Ag2MgSiTe4 (space group I-4) by DFT (r2SCAN) → hole effective mass mh* harmonically averaged over directions 0.355 m₀